Simulation summary

Task: estimate the harmonic transition-state theory on r²SCAN+rVV10//rev-vdW-DF2 result for the reaction Ru(PhEt)(chd)* + O* → Ru(cyclo[C(CH2CH2)CHCHCHCHCH])(chd)* + OH* on Ru(10-15) (PhEt: ethylbenzene, chd: 1,3-cyclohexadiene) (remark: the same calculation in rev-vdW-DF2 missed its lab check on barriers; a bond is so stretched that an adsorbate may be little more than its pieces).
Answer: log10 of the backward rate constant in site⁻¹ s⁻¹ at 300 °C and unit coverages 0.7

Q: What does LAK on r²SCAN geometries give for an H atom (neighbours In at 1.85 Å (which has 3 O); nearest O at 2.65 and 2.69 Å) at an O vacancy holding two H (charge 0; as two H on metals; the missing O was bonded to 3 In; nearest metals In at 1.8 Å, In at 2.3 Å, In at 2.4 Å, In at 3.1 Å and In at 3.3 Å) in amorphous In-Zn oxide (In:Zn = 5:1) (remark: such values missed their lab check, which had only other elements; a learned potential made the glass)?
A: The ²H quadrupole coupling C_Q (eQV_zz/h) is 0.040 MHz and the EFG asymmetry parameter η is 0.28.

Q: What does r²SCAN+rVV10 give for a surface O atom (bonded to Cu, and to C and Al of the adsorbate; 1.2 Å above the adsorbate-free surface's top heavy atom) beside reacted AlMe3 (split into CH3Al (on O), CH3 (on O) and CH3CuO (with CuO from the slab, with no bond to the surface)) on pristine Cu2O(111) (surface coverage 0.81 nm⁻²) (remark: another termination may be more stable; the surface is metastable, as it has a lower form; includes a rearrangement of the slab; other products may be lower)?
A: The d(O–Cu) is 2.07 angstrom, the distance from surface O to the bonded C atom of the adsorbate is 1.42 angstrom and the distance from surface O to the bonded Al atom of the adsorbate is 1.77 angstrom.

Q: What does rev-vdW-DF2 give for Ir(CH2CHCH2)(CO)3(g) + 6 H2O(g) -> Ir(s) + 3 CO2(g) + 3 CO(g) + 17/2 H2(g) (remark: this method missed its lab check, putting depositions too far uphill)?
A: The electronic energy change of the reaction, ΔE is 4.50 eV, the free energy change of the reaction at 200 °C, 1 bar of each gas is -1.25 eV, the free energy change of the reaction at 300 °C, 1 bar of each gas is -2.10 eV and the free energy change of the reaction at 400 °C, 1 bar of each gas is -2.98 eV.

Q: What does r²SCAN on HSE06 geometries give for Sr on Hf's site next to W on Hf's site in monoclinic HfO2 (P21/c) (charge -2, spin 1, about C1 symmetry, nucleus: O with 1 W at 1.97 Å, 1 Hf at 2.00 Å and 1 Sr at 2.43 Å, 1.97 Å from the atom with the most spin) (remark: in a test radical the isotropic part was over 25% off the all-electron value)?
A: The ¹⁷O isotropic hyperfine coupling constant is -2.69 MHz and the axial component of the ¹⁷O hyperfine tensor, (A∥ − A_iso)/2 is -2.56 MHz.

Q: What does DFT-PBEsol give for SnO2 (P42/mnm) (rutile-type structure, in tension along [001], other stresses relaxed)?
A: The true tensile stress σ at ε = 1% is 2.92 GPa, the true tensile stress σ at ε = 2.5% is 6.92 GPa, the true tensile stress σ at ε = 5% is 12.9 GPa, the true tensile stress σ at ε = 7.5% is 17.9 GPa, the true tensile stress σ at ε = 10% is 21.9 GPa and the true tensile stress σ at ε = 12.5% is 25.2 GPa.

Q: What does DFT-r2SCAN give for a near-interface interstitial O atom in the Al2O3-on-GaN(0001) stack (3.2 Å into the GaN from interface 1, the Ga face, (0001), of GaN against Al2O3, bonded to 4 Ga at charge +2, bonded to 2 Ga + 1 N at charge 0, Fermi level at the VBM of GaN, against O2 molecules) (remark: one site in one model; includes a wider rearrangement of the stack; the defect moves or rebonds away from this site; not checked against measurements)?
A: The defect formation energy E_f for q = +2 is -0.01 eV and the defect formation energy E_f for q = +1 is 0.78 eV.

Task: estimate the HISS result for a S_C-H_i pair in cubic diamond (C) (total magnetization (μB): 1 for q = 0, 0 for q = -1) (remark: such values missed their lab check).
Answer: ΔE_rel at q = 0, initial geometry q = -1 0.38 eV, Huang–Rhys factor for lattice relaxation after the charge-state change -1 → 0, evaluated in charge state 0 5.5, effective phonon frequency ħΩ for charge state 0 in the 0/-1 configuration coordinate diagram 69 meV, ΔE_rel at q = -1, initial geometry q = 0 0.29 eV, Huang–Rhys factor for lattice relaxation after the charge-state change 0 → -1, evaluated in charge state -1 4.5 and effective phonon frequency ħΩ for charge state -1 in the 0/-1 configuration coordinate diagram 64 meV

Task: estimate the CCSD(T)//ωB97X-D3(BJ) result for the gas-phase dissociation SnMe3(NSi2H6) → SnMe2(NSi2H6) + CH3 (remark: not checked against measurements).
Answer: BDE at 0 K 2.98 eV

Q: What does DFT-HSE06 give for interstitial hydrogen in amorphous indium aluminum zinc oxide (In:Al:Zn = 3:1:2) (mean over samples, E_F = E_CBM, vs. ½H2) (remark: a learned potential made the glass; not checked against measurements)?
A: The formation energy at the most stable site in charge state +1 is -1.12 eV and the defect formation energy at the lowest-energy site (q = -1, only the hydride counted for q = -1) is 0.75 eV.

Task: estimate the DFT-r2SCAN result for an O atom (neighbours Ga at 1.83 Å (which has 4 O), Zn at 1.97 Å (3 O), In at 2.13 Å (4 O); 2.75 Å from the defect) at an O vacancy (charge 0; the missing O was bonded to 2 In and 1 Zn; nearest metals In at 1.7 Å, In at 1.9 Å, Zn at 2.0 Å, Zn at 2.9 Å and Ga at 3.6 Å) in amorphous In-Ga-Zn-O (In:Ga:Zn = 2:1:2) (remark: such values missed their lab check; a learned potential made the glass; the sign means little, as η is near 1).
Answer: C_Q(¹⁷O) -5.05 MHz and EFG asymmetry parameter η 0.92

Q: What does LAK on r²SCAN geometries give for a Ga atom (neighbours O at 1.83, 1.84 and 1.88 Å; H at 1.60 Å; nearest metal Ga at 3.10 Å; 1.6 Å from the defect) at an O vacancy holding one H (charge 0; as H on metal; the missing O was bonded to 2 In and 2 Ga; nearest metals Ga at 1.9 Å, Ga at 2.1 Å, In at 2.2 Å, In at 2.6 Å and Ga at 3.4 Å) in amorphous In-Ga oxide (In:Ga = 2:1) (remark: a learned potential made the glass; the structure isn't a minimum in HSE06; it may ionize in a larger cell; this form is never the stable one in HSE06)?
A: The s-orbital spin population in the atom's PAW sphere is 0.019 electrons, the p contribution to the atom's net spin in its projector augmented-wave (PAW) sphere is 0.024 electrons and the d spin density integrated over the atom's PAW sphere is 0.002 electrons.

Q: What does optB88-vdW//rev-vdW-DF2 give for the reaction SiH3CH3* → CH3* + SiH3* on Si-terminated tetragonal MoSi2(112) precovered with 6.5 CH3 per nm² (in-plane cell area 1.24 nm²) (remark: the same calculation in rev-vdW-DF2 missed its lab check on clean surfaces' barriers; the surface itself rearranges; the layer rearranges into a higher form than its reference, and a lower one may exist; the layer has a lower arrangement that the search missed; the barrier may be far too high, as the path may not begin at the reactant's lowest pose; counts from the reactant's rearranged layer; the top may be too high, as its layer is in a higher form than the reactant's; may include a further rebuilding of the surface)?
A: The reverse barrier height, E_b,rev, from products at infinite separation on the surface is 2.35 eV.

Q: What does PBEsol (partly with r²SCAN force constants) + T-matrix and Boltzmann transport give for the Ca_Ga defect in GaInZnO4 (No. 160) (ordered host, 1×10²⁰ defects per cm³ in charge state -1, excluding free-carrier scattering) (remark: the same calculation in r2SCAN missed its lab check on dopants that give free carriers; the real, disordered material conducts heat much less well)?
A: The average mass-only phonon-defect scattering rate at 1.5 THz is 0.10 ns⁻¹.

Q: What does r²SCAN + transition-state theory with a kT/h prefactor give for a Ge dangling bond, two Ge and one Si backbonds, near the SiO2/Si0.25Ge0.75(001) interface with relaxed Si0.25Ge0.75 (0.5 Å into the Si0.25Ge0.75 from interface 2, total charge 0, reaction: Ge• + NH3 → Ge-NH2 + H) (remark: one path at one site in one model; the bonds that change differ from those named; the released atom ends up bonded, not free; the reactants have a lower arrangement; not checked against measurements)?
A: The log10(k_f/s⁻¹) with zero-point energy correction at 125 °C is 3.3 and the log10(k_f/s⁻¹) with zero-point energy correction at 400 °C is 7.4.

Task: estimate the ωB97X-D3(BJ) result for the product complex of the gas-phase protolysis TaCp(CO)4 + HCOOH → Ta(HCOO)(CO)4 + CpH (total electron spin 0).
Answer: molar entropy at 298 K and 1 bar referenced to the isolated reactants -174.4 J/(mol K) and sum of Hirshfeld atomic charges Σq over the fragment from reactant 1 0.32 e

Q: What does DD-r²SCAN give for a Zr_Si-O_i pair in low quartz (SiO2) (net magnetization 1 μB (q = -1), 0 μB (q = -2), metastable geometry for q = -2) (remark: one vibration describes it poorly; such values missed their lab check)?
A: The Huang–Rhys factor for lattice relaxation after the charge-state change -2 → -1, evaluated in charge state -1 is 51, the effective phonon frequency ħΩ for charge state -1 in the -1/-2 configuration coordinate diagram is 45 meV, the Huang–Rhys factor for lattice relaxation after the charge-state change -1 → -2, evaluated in charge state -2 is 41 and the effective phonon frequency ħΩ for charge state -2 in the -1/-2 configuration coordinate diagram is 57 meV.

Q: What does DFT-HSE06 give for the Sb_Pb defect in galena (PbS) (No. 225) (chemical potentials referenced to the elemental phases) (remark: not checked against measurements)?
A: The E_form (E_F at midgap) is 0.90 eV, the most stable charge state with the Fermi level at midgap is 1 e and the formation energy E_f of the defect with charge +1 for a Fermi level at the top of the valence band is 0.50 eV.

Q: What does HISS give for nitrogen on the oxygen site with added hydrogen near the interface of a-HfO2 on a-In2O3 (2.3 Å into the a-In2O3 from interface 1) (remark: one site in one model; the passivant doesn't stay bonded at the defect; its depth differs with its charge; not checked against measurements)?
A: The E_b(H) at constant q = 0 (vs. free H atom, E_b > 0 means bound) is 4.68 eV.

Q: What does DFT-r2SCAN give for an interstitial O atom close to the interface between SiO2 and 4H-SiC(1-100) (4.7 Å into the amorphous SiO2 from interface 2, bonded to 1 O + 1 Si at charge 0, bonded to 2 Si at charge -2, Fermi level at the VBM of 4H-SiC, against O2 molecules) (remark: one site in one model; not checked against measurements)?
A: The defect formation energy E_f for q = 0 is 1.36 eV, the defect formation energy E_f for q = -1 is 2.07 eV and the defect formation energy E_f for q = -2 is 3.09 eV.

Task: estimate the r²SCAN+rVV10 result for an F atom (bonded to Ta of the surface) of adsorbed atomic F on clean, distorted cubic TaN(100) surface (surface coverage 0.65 nm⁻²) (remark: the thin slab distorts; the surface is metastable, as it has a lower form).
Answer: d(F–Ta_surf) 1.91 angstrom and Δz above the uppermost heavy atom of the adsorbate-free surface 1.4 angstrom

Task: estimate the r²SCAN+rVV10//rev-vdW-DF2 result for the reaction Mo(NH3)Cl5* → Mo(NH2)Cl5* + H* on Mo/N-terminated β-Mo2N(001) (remark: the same calculation in rev-vdW-DF2 missed its lab check; may include the slab's own magnetism; the path may rise further; only an estimate, as no saddle converged).
Answer: forward barrier E_a,fwd, referenced to the adsorbed reactant 0.88 eV

Q: What does HSE06+D3(BJ) give for an O vacancy near the interface of amorphous Al2O3 on single-layer WSe2 (2.1 Å from interface 1 in a-Al2O3, coordinated by 3 Al) (remark: one site in one model; this method missed its lab check)?
A: The isotropic Al-27 hyperfine coupling constant of the atom with the largest spin density, charge state +1 is 883.2 MHz.

Task: estimate the DFT-HSE06 result for a missing Si atom near the Al2O3/4H-SiC(0001) interface (SiC side of interface 2 between C-face 4H-SiC(000-1) and Al2O3, depth 4.0 Å, site with bonds to 4 C) (remark: one site in one model; the defect moves or rebonds away from this site; includes a wider rearrangement of the stack; involves a charge that breaks a bond of the interface's own; not converged with the cell's size; this method missed its lab check).
Answer: ε(-2/-3) − E_VBM, a-Al2O3 4.94 eV and energy from the -2/-3 transition level up to the amorphous Al2O3 CBM 0.50 eV

Q: What does DFT-HSE06 give for Cu on In's site near the interface of amorphous HfO2 on amorphous In3GaZn2O8 (0.6 Å into the amorphous In3GaZn2O8 from interface 2, at a site bonded to 6 O, Fermi level at the VBM of amorphous In3GaZn2O8, against fcc Cu and tetragonal In) (remark: one site in one model; includes a wider rearrangement of the stack; a broken-symmetry spin state; a hybrid's energy for a metal is a doubtful reference; not checked against measurements)?
A: The defect formation energy E_f for q = +2 is 1.61 eV.

Task: estimate the CCSD(T)//ωB97X-D3(BJ) result for dissociative ionization of gaseous WClBr4 into WClBr3 + Br⁺ + 2 e⁻ by electron impact (remark: not checked against measurements; some of this molecule's thresholds have a large triples correction).
Answer: 0 K thermochemical threshold energy 13.70 eV

Task: estimate the BEEF-vdW on rescaled rev-vdW-DF2 geometries result for one Pd solute atom at a substitutional site 4.0 Å under the FM Co(0001) surface (remark: the same calculation in rev-vdW-DF2 missed its lab check on pure metals).
Answer: reaction energy for substituting Pd for Co, consuming solid Pd and forming ferromagnetic solid Co 0.42 eV

Q: What does ωB97M-V//ωB97X-D3(BJ) give for the gas-phase dissociative ionization e⁻ + Mo(acac)3 → Mo(acac)2⁺ + acac + 2 e⁻ (acac: acetylacetonato) (remark: not checked against measurements)?
A: The 0 K thermochemical threshold energy is 10.02 eV.

Task: estimate the DFT-HSE06 result for the N_O defect in monoclinic ZrO2 (No. 14) (oxygen site having 3 zirconium neighbours, mean distance 2.09 Å, excess of spin-up over spin-down worth 0 μB at charge +3 and 1 μB at charge +2, charge +2 relaxed to a metastable form) (remark: one charge is never the lowest (negative U); the spin is unsure).
Answer: transition level ε(+2/+3) measured from the VBM 1.64 eV and transition level ε(+2/+3) measured down from the CBM 3.65 eV

Task: estimate the DFT-r2SCAN result for interstitial oxygen near the interface between GeO2 and Ge(001) (interface 1, 1.2 Å into the Ge, coordinated by 2 Ge in charge state 0 and 2 Ge in charge state -2, Fermi level at the valence-band maximum of Ge, relative to the O2 molecule) (remark: one site in one model; not converged with the cell's size; not checked against measurements).
Answer: defect formation energy E_f for q = 0 -2.33 eV

Q: What does LAK ΔSCF on r²SCAN geometries give for a Ga atom (neighbours O at 1.82, 1.82 and 1.91 Å; H at 1.58 Å; nearest metal Zn at 2.59 Å; 1.58 Å from the defect) at an O vacancy holding one H (charge -1; as H on metal; the missing O was bonded to 1 Ga and 3 Zn; nearest metals Zn at 1.7 Å, Ga at 1.9 Å, Zn at 1.9 Å, Zn at 2.0 Å and Zn at 3.5 Å) in a-GaZnO (Ga:Zn = 1:2) (remark: not checked against measurements; a learned potential made the glass; it may ionize in a larger cell; metals trap two of the electrons, and in HSE06 such forms are almost never as stable as charge +1; without the cell's charged background, about 0.2 eV higher per unit of positive charge)?
A: The Ga 2p core-level shift (CLS) from the mean Ga binding energy in the pristine film is -0.62 eV.

Task: estimate the HSE06 on r²SCAN geometries result for a Ga atom (bonded to 4 O; 3.21 Å from the defect) at interstitial H (charge -1; as a hydroxyl; nearest metals Ga at 2.5 Å, Ga at 2.6 Å, Ga at 2.8 Å, Ga at 3.0 Å and Ga at 3.2 Å) in a-InGaO (In:Ga = 1:5) (remark: such values missed their lab check; a learned potential made the glass; metals trap two of the electrons, and in HSE06 such forms are almost never as stable as charge +1; includes a lasting rearrangement of the glass).
Answer: ⁷¹Ga QCC (C_Q) -18.7 MHz